- HfSiO4 (space group Fmmm), -2.4% uniaxial strain parallel to [010]: MACE-MPA-0 (machine-learned potential) energy relative to the unstrained cell 2.139 meV/atom, uniaxial stress, positive in tension -1.151 GPa
- LaCeBr6 (space group P-6), +3% uniaxial strain along [0001]: MACE-MPA-0 (machine-learned potential) energy relative to the unstrained cell 2.222 meV/atom, uniaxial stress, positive in tension 0.759 GPa
- TiNbO4 (space group Cmmm), -1% (100) biaxial strain: PET-OMAD-S (machine-learned potential) energy relative to the unstrained cell 3.836 meV/atom, mean in-plane stress, positive in tension -5.804 GPa
- K3RbSeTe4 (space group Imm2), -0.5% (001) biaxial strain: PET-OMat-S (machine-learned potential) energy relative to the unstrained cell 0.172 meV/atom, mean in-plane stress, positive in tension -0.127 GPa
- VSi5C6 (space group P-4m2), +0.75% uniaxial strain parallel to [001]: PET-OMAD-S (machine-learned potential) energy relative to the unstrained cell 0.513 meV/atom, uniaxial stress, positive in tension 2.045 GPa
- In8Te3Se3S2 (space group Pm), +2% (001) biaxial strain: r2SCAN+D3(BJ) energy relative to the unstrained cell 5.724 meV/atom, mean in-plane stress, positive in tension 1.448 GPa
- HfSnO4 (space group Cmmm), +1% uniaxial strain parallel to [100]: DFT (PBE) energy relative to the unstrained cell 1.114 meV/atom, uniaxial stress, positive in tension 3.102 GPa
- Si2AsP, two-dimensional structure, biaxial strain ε_∥ = +2%: SevenNet-l3i5 (machine-learned potential) energy relative to the unstrained cell 5.918 meV/atom, mean in-plane stress, positive in tension 1.437 N/m